First-principles data

r2SCAN shifted to the HSE06 gap gives CdRh2O4 in Fd-3m, cubic a static index of refraction (electronic only) of 2.48, a high-frequency dielectric constant ε∞ of 6.14, an index of refraction n for 589 nm light of 2.65, a constringence of 8.8, a direct absorption onset at α = 1 μm⁻¹ of 2.89 eV and a calculated offset of the absorption onset above the band gap of 0.14 eV.